formula	space group	functional	remark	lowest optical phonon at the zone centre (negative if imaginary) [cm⁻¹]
Lu2Mn3NiGe4	C222	DFT-r2SCAN	doubtful	74.58
RbNaMg2P2	P4mm	DFT-PBEsol	-	86.45